Simulation summary

r2SCAN+rVV10 predicts that Sr3Ca3SnGeS8 (R3m) has an E_f of -1.95 eV per atom.